With PBEsol, we obtain for a neutral Pt-on-Co antisite in Co2PtCu12Al [C2/m] (32-atom cell) a DOS within ~0.4 eV of E_F of 0.570 states/eV per atom, a spin polarisation of the electronic states near the Fermi level of -40.39 %, a total spin moment m_s of the cell of 3.983 μB and a highest spin magnetic moment among all atomic sites of 1.365 μB.